At the r2SCAN level, Bi2Te2O7 in C2/m shows a DOS effective mass md* of the conduction band of 0.77 mₑ, a conduction-band effective DOS at 300 K of 1.7e+19 cm^-3, an E_CB2 − E_CB1 of 0.22 eV, a hole effective mass mh* of 1.7 mₑ, a mh* (DOS) of 4.1 mₑ and a valence-band effective DOS at 300 K of 2.1e+20 cm^-3. At the r2SCAN+rVV10 level, SrYAuTe3 in P21/m shows a DOS effective mass md* of the conduction band of 0.46 mₑ, a conduction-band effective DOS at 300 K of 7.8e+18 cm^-3, an E_CB2 − E_CB1 of 0.26 eV, a hole effective mass mh* of 0.39 mₑ, a mh* (DOS) of 0.63 mₑ and a valence-band effective DOS at 300 K of 1.3e+19 cm^-3. At the r2SCAN+rVV10 level, orthorhombic In₄Se₃ in Pnnm shows a DOS effective mass md* of the conduction band of 0.21 mₑ, a conduction-band effective DOS at 300 K of 2.5e+18 cm^-3, an E_CB2 − E_CB1 of 0.14 eV, a hole effective mass mh* of 0.26 mₑ, a mh* (DOS) of 0.52 mₑ and a valence-band effective DOS at 300 K of 9.3e+18 cm^-3. According to r2SCAN+rVV10, monoclinic C₁₁H₇N₅ in Cc has a DOS effective mass md* of the conduction band of 6.3 mₑ, a conduction-band effective DOS at 300 K of 3.9e+20 cm^-3, an E_CB2 − E_CB1 of 0.05 eV, a hole effective mass mh* of 3.8 mₑ, a mh* (DOS) of 5.9 mₑ and a valence-band effective DOS at 300 K of 3.6e+20 cm^-3. At the r2SCAN level, tetragonal Ra₂ZnN₂ in I4/mmm shows a DOS effective mass md* of the conduction band of 0.72 mₑ, a conduction-band effective DOS at 300 K of 1.5e+19 cm^-3, an E_CB2 − E_CB1 of 0.72 eV, a hole effective mass mh* of 0.83 mₑ, a mh* (DOS) of 2.1 mₑ and a valence-band effective DOS at 300 K of 7.5e+19 cm^-3. At the r2SCAN level, orthorhombic CuCoGeS₄ in Imma shows a DOS effective mass md* of the conduction band of 0.46 mₑ, a conduction-band effective DOS at 300 K of 7.8e+18 cm^-3, an E_CB2 − E_CB1 of 0.50 eV, a hole effective mass mh* of 1.2 mₑ, a mh* (DOS) of 2.6 mₑ and a valence-band effective DOS at 300 K of 1e+20 cm^-3. At the r2SCAN level, orthorhombic CsScF₄ in Pmmn shows a DOS effective mass md* of the conduction band of 4.6 mₑ, a conduction-band effective DOS at 300 K of 2.5e+20 cm^-3, an E_CB2 − E_CB1 of 0.37 eV, a hole effective mass mh* of 5.8 mₑ, a mh* (DOS) of 10 mₑ and a valence-band effective DOS at 300 K of 8.3e+20 cm^-3. According to r2SCAN+rVV10, orthorhombic FrNa₂Bi in Pmmn has a DOS effective mass md* of the conduction band of 0.067 mₑ, a conduction-band effective DOS at 300 K of 4.4e+17 cm^-3, an E_CB2 − E_CB1 of 1.03 eV, a hole effective mass mh* of 0.80 mₑ, a mh* (DOS) of 1.9 mₑ and a valence-band effective DOS at 300 K of 6.6e+19 cm^-3.